Simulation summary

VZrSi$_{2}$ (Pmmm), on the lattice of ZrHfSi2 | PBEsol | mean nearest-neighbour (NN) spacing: 2.721 angstrom | ⟨d⟩ from the V site to its 12 NNs: 2.923 angstrom